Computed values

Task: estimate the a hydrogen-like model (on r2SCAN's band mass) result for strontium on the lanthanum site in ZnLa₂O₄ (I4/mmm, #139).
Answer: defect's acceptor level, above the valence-band top 0.02 eV and defect's deepest level, from the nearer band edge 0.02 eV